When BaCl<sub>2</sub> (Fm-3m) (constrained to the SrCl<sub>2</sub> lattice) is calculated with DFT-PBEsol, the average nearest-neighbor distance is 2.995 Å and the average nearest-neighbor distance at the 8-coordinate Ba site is 2.995 Å. When a sheet of NiTe (+1.2% biaxial strain in its plane) is calculated with DFT-PBE, the average nearest-neighbor distance is 2.511 Å, the out-of-plane distance between the outermost atoms is 3.592 Å, the shortest center-to-vertex distance in the Te coordination polyhedron is 2.511 Å and the longest Te bond length in the first coordination shell is 2.513 Å. We ran DFT-PBEsol on Mn<sub>2</sub>Te<sub>3</sub> (R-3c) ((0001) in-plane biaxial strain of +1.6%, no out-of-plane cell relaxation) and found that its average nearest-neighbor distance is 2.658 Å and its shortest center-to-vertex distance in the Te coordination polyhedron is 2.658 Å. When ordered Hf<sub>0.5</sub>Ti<sub>0.5</sub>I<sub>4</sub> (P2) (+1% [100] uniaxial strain, lateral dimensions fixed) is calculated with PBE+D3(BJ), the average nearest-neighbor distance is 2.710 Å, the shortest center-to-vertex distance in the Ti coordination polyhedron is 2.579 Å and the longest Ti bond length in the first coordination shell is 2.952 Å. We ran DFT-PBEsol on RuHf (Pm-3m) (constrained to the HfCo lattice) and found that its average nearest-neighbor distance is 2.689 Å and its average nearest-neighbor distance at the 8-coordinate Ru site is 2.689 Å. We ran DFT-PBEsol on ordered Li<sub>2</sub>TiSi<sub>0.5</sub>Ge<sub>0.5</sub>O<sub>5</sub> (P-4m2) ((001) in-plane biaxial strain of +3.6%, no out-of-plane cell relaxation) and found that its average nearest-neighbor distance is 1.802 Å, its shortest center-to-vertex distance in the Li coordination polyhedron is 2.101 Å and its longest Li bond length in the first coordination shell is 2.123 Å. We ran DFT-PBE on Zn<sub>5</sub>Ge (R32) ((0001) in-plane biaxial strain of +2.25%, no out-of-plane cell relaxation) and found that its average nearest-neighbor distance is 2.675 Å, its shortest center-to-vertex distance in the Ge coordination polyhedron is 2.721 Å and its longest Ge bond length in the first coordination shell is 2.721 Å. We ran DFT-r2SCAN on Ti<sub>6</sub>HfN<sub>7</sub> (C2/m) (-2.4% [001] uniaxial strain, lateral dimensions fixed) and found that its average nearest-neighbor distance is 2.095 Å, its shortest center-to-vertex distance in the N coordination polyhedron is 2.060 Å and its longest N bond length in the first coordination shell is 2.185 Å.